Simulation summary

Within DFT-r2SCAN, TaCo (P21/m) is found to have an a-axis lattice constant of 3.014 Å, a lattice constant b of 3.938 Å, a cell length c of 4.976 Å, a density of 14.15 g/cm3, a mean nearest-neighbour distance of 2.529 Å and an average bond length from Ta to its 7 closest atoms of 2.569 Å.
Within DFT-r2SCAN, substitutional platinum on the gold site (site 3 of 4) in tetragonal PdAu9Ag2 (P4/mmm) (on 1 of 36 sublattice sites) is found to have an a-axis lattice constant of 4.148 Å, a cell length c of 11.98 Å, a mean distance between the dopant and its 12 nearest neighbours of 2.884 Å and a change in average atomic volume of -0.321 %.
Substitutional copper on the palladium site in hexagonal MgHfPd2 (P63/mmc) (on 1 of 16 sublattice sites) was studied in DFT-r2SCAN, where its a-axis lattice constant equals 4.376 Å, its cell length c equals 8.456 Å, its mean distance between the dopant and its 11 nearest neighbours equals 2.790 Å and its change in average atomic volume equals -0.402 %.
Substitutional iron on the vanadium site in orthorhombic VMnIrNi (Pmmm) (on 1 of 8 sublattice sites) was studied in DFT-PBEsol (remark: doubtful), where its a-axis lattice constant equals 3.580 Å, its lattice constant b equals 3.654 Å, its cell length c equals 3.662 Å, its mean distance between the dopant and its 12 nearest neighbours equals 2.563 Å and its change in average atomic volume equals -0.281 %.
Within DFT-r2SCAN, Cd substituting for Zn in La3Pt4Zn4 (C2/m) (1 in 12) is found to have an a-axis lattice constant of 8.612 Å, a lattice constant b of 14.50 Å, a cell length c of 4.145 Å, a mean distance between the dopant and its 10 nearest neighbours of 3.004 Å and a change in average atomic volume of 1.093 %.
Within DFT-r2SCAN, Hf4S (P2/c) is found to have an a-axis lattice constant of 5.518 Å, a lattice constant b of 6.613 Å, a cell length c of 5.761 Å, a density of 11.79 g/cm3, a mean nearest-neighbour distance of 2.500 Å and a conventional unit cell angle β of 90.22 °.
monoclinic Y8C4Bi (C2/m) was studied in DFT-r2SCAN, where its a-axis lattice constant equals 17.55 Å, its lattice constant b equals 3.647 Å, its cell length c equals 11.97 Å, its density equals 5.563 g/cm3, its mean nearest-neighbour distance equals 2.553 Å and its conventional unit cell angle β equals 131.0 °.
Within DFT-HSE06, substitutional sulfur on the tellurium site (site 4 of 5) in monoclinic Sn3Ge4Se2Te5 (Cm) (20% S-doped) is found to have an a-axis lattice constant of 7.791 Å, a lattice constant b of 4.185 Å, a cell length c of 24.05 Å, a mean distance between the dopant and its 6 nearest neighbours of 2.911 Å and a change in average atomic volume of -2.929 %.
orthorhombic Ti12InSn3 (Pmmm) was studied in DFT-r2SCAN, where its a-axis lattice constant equals 5.229 Å, its lattice constant b equals 5.229 Å and its cell length c equals 10.46 Å.
Within DFT-r2SCAN, orthorhombic Ga4AlP2As3 (Imm2) is found to have an a-axis lattice constant of 3.947 Å, a lattice constant b of 3.948 Å and a cell length c of 27.92 Å.
orthorhombic ScAgZrSe4 (Imma) was studied in DFT-r2SCAN, where its a-axis lattice constant equals 7.923 Å, its lattice constant b equals 7.957 Å and its cell length c equals 11.23 Å.
Substitutional tin on the antimony site in orthorhombic K4Cu2SbBi (Amm2) (on 1 of 4 sublattice sites) was studied in DFT-r2SCAN, where its a-axis lattice constant equals 6.368 Å, its lattice constant b equals 10.71 Å, its cell length c equals 7.889 Å, its mean distance between the dopant and its 2 nearest neighbours equals 2.516 Å and its change in average atomic volume equals 0.961 %.
Within DFT-r2SCAN, In substituting for Pt in fluorite-type PtSn2 (Fm-3m) (1 in 8) is found to have an a-axis lattice constant of 6.564 Å, a mean distance between the dopant and its 8 nearest neighbours of 2.975 Å and a change in average atomic volume of 3.881 %.
Within DFT-r2SCAN, trigonal In4NP3 (P3m1) is found to have an a-axis lattice constant of 4.020 Å and a cell length c of 13.19 Å.
Within DFT-PBEsol, substitutional cerium on the hafnium site in rock-salt hafnium mononitride (Fm-3m) (on 1 of 16 sublattice sites) is found to have an a-axis lattice constant of 4.533 Å, a mean distance between the dopant and its 6 nearest neighbours of 2.362 Å and a change in average atomic volume of 2.086 %.
Substitutional bismuth on the rhodium site in B2 RhIn (on 1 of 16 sublattice sites) was studied in DFT-r2SCAN, where its a-axis lattice constant equals 3.243 Å, its mean distance between the dopant and its 8 nearest neighbours equals 2.964 Å and its change in average atomic volume equals 3.719 %.
Within r²SCAN+D3(BJ), Ta substituting for Ti in TiSe2 (C2/m) (1 in 12) is found to have an a-axis lattice constant of 6.115 Å, a lattice constant b of 3.530 Å, a cell length c of 6.566 Å, a mean distance between the dopant and its 6 nearest neighbours of 2.567 Å and a change in average atomic volume of -0.023 %.
Within DFT-r2SCAN, substitutional platinum on the gold site (10-fold site) in tetragonal Au2Cu2Sn (I4mm) (on 1 of 10 sublattice sites) is found to have an a-axis lattice constant of 3.389 Å, a cell length c of 14.20 Å, a mean distance between the dopant and its 10 nearest neighbours of 2.692 Å and a change in average atomic volume of -0.854 %.
tetragonal La2RhBi4 (P-4m2) was studied in DFT-r2SCAN, where its a-axis lattice constant equals 4.651 Å and its cell length c equals 9.925 Å.
Within DFT-r2SCAN, orthorhombic HfZr2N (Immm) is found to have an a-axis lattice constant of 3.351 Å, a lattice constant b of 4.384 Å, a cell length c of 9.868 Å, a density of 8.589 g/cm3, a mean nearest-neighbour distance of 2.231 Å and a minimum nearest-neighbour distance of 2.192 Å.
Substitutional molybdenum on the zirconium site in monoclinic ZrTiSe4 (P2/m) (on 1 of 4 sublattice sites) was studied in r²SCAN+rVV10, where its a-axis lattice constant equals 6.120 Å, its lattice constant b equals 3.622 Å, its cell length c equals 6.292 Å, its mean distance between the dopant and its 6 nearest neighbours equals 2.600 Å and its change in average atomic volume equals -2.475 %.
Ir substituting for Ta in M-type GdTaO4 (C2/c) (1 in 4) was studied in DFT-PBEsol, where its a-axis lattice constant equals 6.931 Å, its lattice constant b equals 10.97 Å, its cell length c equals 5.051 Å, its mean distance between the dopant and its 4 nearest neighbours equals 1.924 Å and its change in average atomic volume equals -0.143 %.
Within DFT-r2SCAN, Nb substituting for Pt in Ba4PtO6 (R-3c) (1 in 4) is found to have an a-axis lattice constant of 10.28 Å, a cell length c of 12.76 Å, a mean distance between the dopant and its 6 nearest neighbours of 2.021 Å and a change in average atomic volume of 1.131 %.
Within DFT-r2SCAN, tetragonal W3Mo (P4/mmm) is found to have an a-axis lattice constant of 4.472 Å and a cell length c of 3.168 Å.
Within DFT-PBEsol, substitutional yttrium on the indium site (4-fold site) in tetragonal InTe (indium monotelluride) (I4/mcm) (on 1 of 16 sublattice sites) is found to have an a-axis lattice constant of 8.291 Å, a cell length c of 7.128 Å, a mean distance between the dopant and its 4 nearest neighbours of 2.938 Å and a change in average atomic volume of 0.364 %.
Within DFT-r2SCAN, substitutional selenium on the tellurium site in tetragonal ScPd5Te (P4/mmm) (on 1 of 4 sublattice sites) is found to have an a-axis lattice constant of 4.055 Å, a cell length c of 7.320 Å, a mean distance between the dopant and its 8 nearest neighbours of 2.636 Å and a change in average atomic volume of -1.337 %.
Within DFT-r2SCAN, LaIrAl6 (P4/mmm) is found to have an a-axis lattice constant of 4.290 Å and a cell length c of 8.426 Å.
Within DFT-r2SCAN, substitutional vanadium on the palladium site in MoSi2-type Ti2Pd (on 1 of 9 sublattice sites) is found to have an a-axis lattice constant of 3.096 Å, a cell length c of 9.988 Å, a mean distance between the dopant and its 8 nearest neighbours of 2.743 Å and a change in average atomic volume of 0.194 %.
Within DFT-HSE06, CsAu2P (Cmcm) is found to have an a-axis lattice constant of 4.584 Å, a lattice constant b of 14.79 Å, a cell length c of 7.648 Å, a density of 7.146 g/cm3, a mean nearest-neighbour distance of 2.700 Å and a minimum nearest-neighbour distance of 2.357 Å.
Within DFT-PBEsol, Zn substituting for Ga in CuGa2AsS2 (I-4m2) (1 in 10) is found to have an a-axis lattice constant of 3.833 Å, a cell length c of 16.09 Å, a mean distance between the dopant and its 4 nearest neighbours of 2.370 Å and a change in average atomic volume of -0.171 %.
Within DFT-r2SCAN, substitutional calcium on the strontium site in scheelite-type strontium molybdate (I41/a) (on 1 of 8 sublattice sites) is found to have an a-axis lattice constant of 5.390 Å, a cell length c of 11.91 Å, a mean distance between the dopant and its 8 nearest neighbours of 2.517 Å and a change in average atomic volume of -1.419 %.
Substitutional cobalt on the lithium site (6-fold site) in monoclinic Li4NCl (C2/m) (1 in every 16, with -1.5% equibiaxial strain parallel to (10-10) in the ordered crystal's frame) was studied in DFT-PBEsol, where its a-axis lattice constant equals 6.226 Å, its lattice constant b equals 3.558 Å, its cell length c equals 6.769 Å, its mean distance between the dopant and its 6 nearest neighbours equals 2.113 Å and its change in average atomic volume equals -1.196 %.